Relaxed structures from a DFT study of Si on Ga's site next to Si on Ga's site in GaP (F-43m)

They can include metastable forms, forms that only their symmetry keeps from distorting, and reference structures, such as a clean host or a free molecule. Many lattices were held, and may come from another functional. Learned potentials proposed many of the starting structures, and made any amorphous part.

A supercell with the defect (106 Ga, 108 P and 2 Si atoms, charge +1, net moment 1 μB), relaxed in HSE06:
216
Lattice="0 0 16.3558 0 16.3559 0 -16.3559 0 0" pbc="T T T"
Ga -0.002 0.006 0.009
Ga -13.63 2.732 0.008
Ga -8.178 2.725 0.003
Ga -2.736 2.735 0.016
Ga -10.902 5.453 0.001
Ga -5.456 5.455 0.004
Ga -0.002 5.463 0.012
Ga -13.628 8.179 -0.001
Ga -13.625 13.628 0.004
P -14.992 1.365 1.367
P -9.541 1.359 1.364
P -4.091 1.36 1.372
P -12.262 4.088 1.367
P -6.814 4.086 1.367
P -1.363 4.088 1.373
P -14.989 6.815 1.363
P -9.538 6.815 1.363
P -4.088 6.815 1.363
P -12.262 9.541 1.359
P -6.814 9.544 1.358
P -1.362 9.542 1.353
P -14.992 12.265 1.358
P -9.541 12.271 1.362
P -4.09 12.269 1.354
P -12.265 14.993 1.363
P -6.808 14.992 1.363
P -1.363 14.993 1.363
Ga -13.625 0.002 2.722
Ga -10.899 2.724 2.729
Ga -5.455 2.722 2.735
Ga 0.001 2.719 2.736
Ga -8.178 5.449 2.728
Ga -2.73 5.448 2.73
Ga -13.628 5.451 2.727
Ga -10.902 8.177 2.725
Ga -5.456 8.175 2.723
Ga -0.002 8.166 2.715
Ga -13.63 10.898 2.718
Ga -8.178 10.904 2.723
Ga -2.735 10.895 2.71
Ga -10.909 13.628 2.732
Ga -5.444 13.628 2.731
Ga -0.002 13.623 2.716
Ga -8.175 16.352 2.733
Ga -2.724 16.352 2.729
P -1.359 1.344 4.105
P -12.268 1.36 4.091
P -6.805 1.352 4.106
P -14.993 4.087 4.091
P -9.535 4.083 4.095
P -4.086 4.079 4.099
P -12.262 6.811 4.09
P -6.814 6.811 4.091
P -1.363 6.805 4.09
P -14.988 9.518 4.066
P -9.54 9.541 4.089
P -4.091 9.536 4.084
P -12.281 12.262 4.097
P -6.816 12.268 4.088
P -1.364 12.25 4.069
P -14.992 14.986 4.077
P -9.549 14.992 4.098
P -4.067 14.985 4.105
Ga -13.624 2.73 5.448
Ga -13.63 8.17 5.445
Ga -2.736 8.162 5.443
Ga -5.459 10.895 5.443
Ga -0.02 10.853 5.402
Ga -2.713 13.59 5.45
Ga -8.178 2.716 5.462
Ga -2.718 2.718 5.46
Ga -10.899 5.448 5.454
Ga -5.455 5.442 5.456
Ga 0.001 5.442 5.459
Ga -8.178 8.175 5.452
Ga -10.904 10.903 5.451
Ga -13.647 13.63 5.451
Ga -8.179 13.63 5.453
Ga -16.33 16.341 5.453
Ga -10.921 16.35 5.464
Ga -5.43 16.348 5.47
P -4.034 1.333 6.845
P -14.995 1.365 6.813
P -9.553 1.355 6.823
P -12.268 4.087 6.817
P -6.805 4.072 6.825
P -1.359 4.072 6.834
P -14.992 6.811 6.813
P -9.541 6.814 6.819
P -4.091 6.806 6.817
P -12.281 9.549 6.81
P -6.816 9.54 6.816
P -1.365 9.52 6.799
P -15.058 12.244 6.79
P -9.545 12.269 6.817
P -4.096 12.262 6.81
P -12.3 14.984 6.834
P -6.814 14.993 6.818
P -1.298 14.916 6.854
Ga -2.714 10.902 8.138
Si -16.311 13.585 8.135
Ga -16.33 2.725 8.193
Ga -10.921 2.715 8.184
Ga -5.43 2.708 8.186
Ga -8.175 5.445 8.181
Ga -2.724 5.449 8.182
Ga -13.625 5.456 8.176
Ga -10.909 8.183 8.176
Ga -5.444 8.182 8.177
Ga -0.002 8.168 8.172
Ga -13.646 10.904 8.177
Ga -8.179 10.905 8.178
Ga -10.91 13.63 8.178
Ga -5.457 13.625 8.173
Ga -13.672 16.349 8.185
Ga -2.672 16.311 8.223
Ga -8.181 16.353 8.18
P -6.814 1.36 9.54
P -14.992 4.1 9.548
P -9.549 4.08 9.542
P -4.067 4.072 9.549
P -12.265 6.815 9.541
P -6.808 6.815 9.541
P -1.363 6.815 9.541
P -14.991 9.53 9.534
P -9.549 9.55 9.54
P -4.068 9.557 9.534
P -12.3 12.286 9.532
P -6.814 12.27 9.541
P -1.299 12.304 9.466
P -15.148 14.994 9.54
P -9.548 14.993 9.541
P -4.091 14.993 9.54
P -12.3 1.344 9.55
P -1.297 1.324 9.618
Ga -10.91 0 10.904
Ga -5.457 0.004 10.908
Ga -13.646 2.727 10.904
Ga -8.179 2.725 10.904
Ga -2.713 2.728 10.944
Ga -10.909 5.446 10.906
Ga -5.444 5.447 10.905
Ga -0.002 5.462 10.91
Ga -13.625 8.174 10.906
Ga -8.175 8.185 10.901
Ga -2.724 8.181 10.9
Ga -16.33 10.905 10.889
Ga -10.921 10.915 10.899
Ga -5.43 10.922 10.896
Ga -13.672 13.639 10.895
Ga -8.181 13.632 10.901
Ga -2.674 13.674 10.859
Si -16.311 0.041 10.95
P -1.359 9.557 12.248
P -4.035 12.296 12.237
P -12.3 15.002 12.248
P -1.299 15.068 12.23
P -15.058 1.388 12.29
P -9.545 1.361 12.265
P -4.096 1.368 12.271
P -12.281 4.081 12.272
P -6.816 4.09 12.265
P -1.364 4.109 12.283
P -14.992 6.819 12.269
P -9.541 6.816 12.263
P -4.09 6.824 12.264
P -12.268 9.543 12.264
P -6.805 9.558 12.257
P -14.994 12.266 12.268
P -9.552 12.275 12.259
P -6.814 14.993 12.264
Ga -13.646 0.001 13.63
Ga -8.179 0 13.629
Ga -2.715 0.04 13.632
Ga -10.904 2.727 13.631
Ga -5.459 2.735 13.639
Ga -13.63 5.46 13.636
Ga -8.178 5.455 13.63
Ga -2.735 5.468 13.639
Ga -10.899 8.181 13.628
Ga -5.455 8.187 13.626
Ga 0.001 8.187 13.623
Ga -13.624 10.9 13.634
Ga -8.178 10.914 13.62
Ga -2.718 10.912 13.622
Ga -16.33 13.644 13.629
Ga -10.921 13.635 13.618
Ga -5.43 13.637 13.611
Ga -0.02 2.776 13.68
P -12.281 1.368 14.985
P -6.816 1.361 14.994
P -1.364 1.379 15.013
P -14.988 4.111 15.015
P -9.54 4.088 14.992
P -4.091 4.093 14.997
P -12.262 6.819 14.992
P -6.814 6.819 14.99
P -1.362 6.824 14.992
P -14.993 9.543 14.991
P -9.535 9.547 14.987
P -4.085 9.551 14.983
P -12.268 12.269 14.991
P -6.805 12.277 14.975
P -1.359 12.286 14.976
P -14.991 15 15.003
P -9.549 14.994 14.984
P -4.069 15 14.976
Ga -5.455 10.908 16.347
Ga 0.001 10.91 16.346
Ga -8.175 13.633 16.349
Ga -10.909 0.001 16.35
Ga -5.444 0.001 16.352
Ga -8.178 8.18 16.354
Ga -2.729 8.182 16.352
Ga -10.899 10.905 16.352
Ga -2.724 13.634 16.352
